First-principles data

At the DFT-LDA level, the (11-20) CdPb4STe4 surface (space group #160) (film thickness 8.8 Å) (remark: doubtful: it includes the strain energy of another functional's geometry) shows a surface energy γ of 0.37 J m-2.